Simulation summary

TaN(11-20) (P-6m2)/SrCaSn(001) stack; r²SCAN+rVV10 (remark: this method failed a lab check: work of separation); work of separation (WoS) 2.05 J m⁻²
Co2B(211)/WS2(0001) stack; r²SCAN+rVV10 (remark: this method failed a lab check: work of separation); work of separation (WoS) 0.75 J m⁻²